Simulation summary

The (100) surface of Rb2RuCl5Br (I4mm) (10.6 Å film) was studied in HSE06 hybrid DFT, where its CBM depth below vacuum equals 5.5 eV.
The (11-20) face of rhombohedral Rb2O (R-3m) (film thickness 6.3 Å) was studied in DFT (PBEsol) (remark: doubtful: the cells may differ in a second way, such as a distortion that only some of them made, so their differences needn't come from the stated change), where its CBM depth below vacuum equals 1.5 eV.
Within HSE12, the (010) face of orthorhombic Cd2HgTe3 (Imm2) (film thickness 13.8 Å) is found to have a CBM depth below vacuum of 3.9 eV.
Within r2SCAN meta-GGA, the (100) face of tetragonal AcOBr (P4/nmm) (film thickness 10.7 Å) is found to have a CBM depth below vacuum of 1.3 eV.
Within r2SCAN+D3(BJ), a freestanding sheet of monoclinic InGa3Se4 (P2/m) (2-layer stack) is found to have a CBM depth below vacuum of 3.9 eV.
Experimentally, ZnTe (cubic, F-43m) has an electron affinity of 3.53 eV (298 K). Within DFT (PBEsol), the (110) face of ZnTe (film thickness 17.1 Å) is found to have a CBM depth below vacuum of 3.6 eV.
The (100) surface of CsIO3 (Pmn21) (13.1 Å film) was studied in r2SCAN+rVV10, where its CBM depth below vacuum equals 2.4 eV.
Within TASK, a (001) film of AgBS2 (about 9 Å thick (on the ordered crystal's own axes), with Te for the outermost S) is found to have a CBM depth below vacuum of 3.5 eV.
The (11-20) surface of SrPtPoO6 (P312) (8.1 Å film) was studied in rMS-RPBEl, where its CBM depth below vacuum equals 5.1 eV.
Within DFT (PBEsol), the (11-20) face of trigonal ScInN2 (P3m1) (film thickness 3.6 Å) is found to have a CBM depth below vacuum of 3.2 eV.
Within TASK, a freestanding sheet of W2Mo3S9Se (remark: doubtful) is found to have a CBM depth below vacuum of 4.0 eV.
The (010) face of orthorhombic Bi2O3 (Pbcn) (film thickness 10.4 Å) was studied in DFT (PBEsol), where its CBM depth below vacuum equals 2.6 eV.
The (010) face of monoclinic PbSnSTe (Cm) (film thickness 10.7 Å) was studied in DFT-LDA, where its CBM depth below vacuum equals 4.1 eV.
In the lab, ZnSe (F-43m) shows an electron affinity of 4.09 eV (300 K). Within mBEEF, the (11-20) face of rhombohedral ZnSe (R3m) (film thickness 10.0 Å) is found to have a CBM depth below vacuum of 3.7 eV.
Experiment gives ZrO2 (phase not stated) an electron affinity of 2.4 eV. Within vdW-DF3-opt1, the (010) face of monoclinic ZrO2 (C2/m) (film thickness 7.4 Å) is found to have a CBM depth below vacuum of 2.9 eV.
The (100) face of tetragonal Mg2Zn3Se5 (I-4m2) (film thickness 6.1 Å) was studied in WC, where its CBM depth below vacuum equals 3.5 eV.
Within HSE06 hybrid DFT, the (100) face of orthorhombic KPdH (Cmcm) (film thickness 13.6 Å) is found to have a CBM depth below vacuum of 2.4 eV.
A freestanding sheet of trigonal La2PbI2 (P-3m1) (1 ML) was studied in r2SCAN+D3(BJ), where its CBM depth below vacuum equals 4.0 eV.
A freestanding sheet of monoclinic TeSe2 (C2) (1 ML) was studied in r2SCAN+D3(BJ), where its CBM depth below vacuum equals 3.7 eV.
A freestanding sheet of monoclinic Mo2Se3Te (P2/m) (2-layer stack) was studied in HSE06+D3, where its CBM depth below vacuum equals 3.5 eV.
The (010) face of monoclinic MgPb3S3Se (Cm) (film thickness 4.1 Å) was studied in r2SCAN+rVV10, where its CBM depth below vacuum equals 2.7 eV.
Within HSE06 hybrid DFT, the (100) face of tetragonal Cs2IrClBr5 (I4mm) (film thickness 14.7 Å) is found to have a CBM depth below vacuum of 5.9 eV.
The (100) face of tetragonal CsK2AsO4 (I-42m) (film thickness 12.7 Å) was studied in DFT (PBEsol), where its CBM depth below vacuum equals 2.1 eV.
The (11-20) surface of Ga2AlB2As5 (R3m) (7.5 Å film) was studied in DFT (PBEsol), where its CBM depth below vacuum equals 4.3 eV.
The (001) face of orthorhombic BaSe3 (Cmcm) (film thickness 14.6 Å) was studied in DFT-LDA, where its CBM depth below vacuum equals 4.1 eV.
Within r2SCAN meta-GGA, the (001) face of α-BaCu2S2 (film thickness 5.1 Å) is found to have a CBM depth below vacuum of 2.9 eV.
Within r2SCAN meta-GGA, the (010) face of orthorhombic La2WN4 (Fddd) (film thickness 8.0 Å) is found to have a CBM depth below vacuum of 3.2 eV.
Within DFT (PBEsol), the (11-20) face of hexagonal La2PtSe (P63/mmc) (film thickness 6.2 Å) is found to have a CBM depth below vacuum of 2.8 eV.
Within r2SCAN+rVV10, a sheet of TlBr (Cmcm) (2 layers) is found to have a CBM depth below vacuum of 2.5 eV.
The (110) face of tetragonal YTaO4 (I41md) (film thickness 9.8 Å) was studied in DFT (PBEsol), where its CBM depth below vacuum equals 3.4 eV.
The Te_Br defect in a sheet of RhBr3 (1/24 substitution) was studied in r2SCAN meta-GGA (remark: doubtful), where its CBM depth below vacuum equals 5.3 eV.
The (11-20) face of trigonal In2Al2AsSb3 (P3m1) (film thickness 11.0 Å) was studied in DFT (PBEsol), where its CBM depth below vacuum equals 4.0 eV.